Computed values

formula; symmetry; system; functional; remark; result; experimental value
Na5As2H; I41md; -; r²SCAN; -; "calculated Kane energy parameter of the lowest vertical band-to-band transition 5.10 eV; calculated offset of the absorption edge above Eg 0.05 eV"; -
PdAl5; I4/mcm; -; r²SCAN; -; "phonon-limited resistivity at 300 K along the most conductive direction (r2SCAN) 9.72 μΩ·cm; resistivity anisotropy ρ_max/ρ_min (r2SCAN) 2.55; phonon-limited electrical resistivity at 77 K from the Ziman formula 1.95 μΩ·cm; r2SCAN relative temperature coefficient of the electron-phonon resistivity, d(ln ρ)/dT, at 300 K 0.386 % per K; τ_Drude (300 K, r2SCAN) 14.8 fs; r2SCAN plasma frequency 4.50 eV"; -
CsRbMoO₄ (cesium rubidium molybdenum oxide); P3̄m1, No. 164; -; r²SCAN; -; net spin moment 0.00 μB/atom; -
YGe2OBr3; P-3m1; -; r²SCAN; -; V/N 26.5 Å3/atom; -
Nb₉Pd intermetallic; R3̄m, No. 166; wavelength: 633, thickness: 10; r²SCAN, for the best-conducting or the mean polarisation; above a zero of ε1 at 4.12 eV that is too damped to count; lowest plasmon energy (best-conducting or mean polarization) 11.20 eV; -
Li₂HgSiTe₄; I4̄2m, No. 121; -; r²SCAN, static, by perturbation theory; -; "powder-averaged static SHG coefficient 51.42 pm/V; maximum co-polarised NLO coefficient d in the static limit 70.26 pm/V"; -
Te₂Cl; Cmcm, No. 63; -; r²SCAN+D4; -; "density ρ 5.06 g cm⁻³; energy relative to competing phases 37 meV atom⁻¹"; Te2Cl (Pnma): density 5.08 g/cm³ (single crystal, X-ray)
ThReB (thorium rhenium boride); P6̄m2, No. 187; -; r²SCAN+rVV10; -; V/N 17.8 Å3/atom; -
LiH2PO4; Pna21; -; r²SCAN, for one domain at 0 K; -; magnitude of the longitudinal piezoelectric coefficient d33 along c 3.7 pC/N; -
ordered SrMg₁.₅Zn₀.₅; P6₃/mmc, No. 194; -; r²SCAN; -; calculated band-gap energy 0.00 eV; -
eta-AlF₃; -; -; DD-RSH-CAM; -; calculated band-gap energy 16.17 eV; AlF3 (R-3c): band gap 11.0 eV (approximate value)
YPdCu₄ intermetallic; F4̄3m, No. 216; -; r²SCAN; -; "density ρ 8.65 g cm⁻³; energy relative to competing phases -18 meV atom⁻¹; crystal binding energy relative to isolated atoms 4.32 eV atom⁻¹; electronic DOS g(EF) 0.65 per eV per atom"; -
ordered GaSe₀.₅S₀.₅; P6₃mc, No. 186; carriers: holes; PBEsol, with the gap widened to HSE06's; -; "ε∞ (scissor-corrected to the HSE06 gap) 6.3; static dielectric constant with the band gap corrected to the HSE06 value 8.9"; -
AcGaSiH; P3m1; -; r²SCAN; -; E_form -0.54 eV atom⁻¹; -
BiPa₂SbO₈; I4̄m2, No. 119; -; r²SCAN, of the electrons alone, at long wavelengths; -; "refr. index 2.620; linear birefringence 0.061"; -
Li3InAl4Te8; P-4; -; r²SCAN; -; "density ρ 4.03 g cm⁻³; energy relative to competing phases 74 meV atom⁻¹; crystal binding energy relative to isolated atoms 3.16 eV atom⁻¹"; -
NOF₃; P3̄m1, No. 164; -; r²SCAN+D4; -; "density ρ 2.02 g cm⁻³; energy relative to competing phases -121 meV atom⁻¹"; -
GdCo₃B₂ (gadolinium cobalt boride); P6/mmm, No. 191; -; PBEsol, harmonic; -; "lowest Γ-point optical phonon frequency (PBEsol, negative if imaginary) 135 cm⁻¹; highest zone-centre vibrational frequency in PBEsol neglecting LO–TO splitting 617 cm⁻¹; PBEsol-calculated frequency of the lowest-lying cell-doubling phonon (negative for an unstable mode) 85 cm⁻¹; largest imaginary phonon frequency from PBEsol (shown as negative, 0 if none) 0 cm⁻¹; maximum phonon frequency (PBEsol) 649 cm⁻¹; average phonon frequency (PBEsol) 293 cm⁻¹"; -
Cs₂PaF₇ (cesium protactinium fluoride); C2/c, No. 15; -; r²SCAN; -; "density ρ 5.67 g cm⁻³; energy relative to competing phases -39 meV atom⁻¹; crystal binding energy relative to isolated atoms 5.16 eV atom⁻¹"; -
AgMgInBr₆ (silver magnesium indium bromide); R3, No. 146; -; HSE06; -; calculated band-gap energy 3.15 eV; -
LaCoBe₂ intermetallic; R3̄m, No. 166; -; r²SCAN+rVV10; -; calculated band-gap energy 0.00 eV; -
ErBiO₃ (erbium bismuth oxide); R3c, No. 161; -; r²SCAN; 4f moments left out; net spin moment 0.00 μB/atom; -
SrBeSi (strontium beryllium silicide); P6₃/mmc, No. 194; -; r²SCAN+rVV10; -; "density ρ 3.22 g cm⁻³; energy relative to competing phases 44 meV atom⁻¹; crystal binding energy relative to isolated atoms 3.89 eV atom⁻¹; electronic DOS g(EF) 0.22 per eV per atom"; -
ordered LiTe₀.₅S₁.₅; P2₁/c, No. 14; -; the Wannier-Mott model (on r²SCAN's masses and permittivity); -; "Wannier exciton Bohr radius aX 17.5 angstrom; Wannier-Mott exciton binding energy 0.061 eV"; -
YTiNbO6; P212121; -; r²SCAN; -; V/N 11.7 Å3/atom; -
Y₂HgH₂ (yttrium mercury hydride); I4/mmm, No. 139; -; r²SCAN; -; V/N 17.0 Å3/atom; -
Ra₂CuCd intermetallic; R3m, No. 160; -; anisotropic Eliashberg theory in PBEsol; -; superconducting transition temperature from anisotropic Eliashberg theory 0.0 K; -
BaTi2SnO6; R3m; -; r²SCAN; -; E_form -2.92 eV atom⁻¹; -
TaS₂ (tantalum sulfide); C2/m, No. 12; -; r²SCAN+rVV10; -; net spin moment 0.00 μB/atom; -
Li₃AuN₄ (lithium gold nitride); P3̄m1, No. 164; -; r²SCAN; -; net spin moment 0.00 μB/atom; -
NaZnP (sodium zinc phosphide); Pnma, No. 62; -; r²SCAN; -; V/N 17.5 Å3/atom; -
AcPdSi₃ (actinium palladium silicide); I4mm, No. 107; -; r²SCAN; -; calculated band-gap energy 0.00 eV; -